BaCdSbH (space group Pmn2₁) | r²SCAN | volume 26.1 Å³ per atom
CoB (space group Pnma) | time-dependent r2SCAN | main peak of electron energy loss by TDDFT 27.3 eV